First-principles data

formula & symmetry & theory & result \\
\hline
triclinic C$_{12}$H$_{11}$BrN$_2$O & P$\bar{1}$ & r²SCAN+rVV10 & field gradient Vzz (O) 17.2 ×10²¹ V/m²; field gradient's asymmetry (O) 0.40; quadrupole coupling size (O) 10.7 MHz; highest NQR line (O) 3.10 MHz; field gradient Vzz (Br) 71.3 ×10²¹ V/m²; field gradient's asymmetry (Br) 0.13 \\
triclinic Sc$_3$MoMn$_8$ & P1 & r2SCAN & mean Bader basin volume (Sc) 11.7 Å³; mean Bader basin volume (Mo) 21.3 Å³; mean Bader basin volume (Mn) 17.0 Å³ \\
CsK2NpO5 & Immm & r2SCAN & volume 19.2 Å³ per atom \\
orthorhombic NaCaF$_3$ & Pnma & r2SCAN & electron mass (along b) 0.58 m_e; electron mass (along c) 0.59 m_e; electron mass (along a) 0.59 m_e \\